According to GGA-PBEsol, the (001) surface of PdPS in P213 (5.8 Å film) has a mean distance to the nearest neighbour of 2.163 Å, a distance between the film's outermost nuclei of 4.144 Å and a shortest distance between two atoms of 2.084 Å.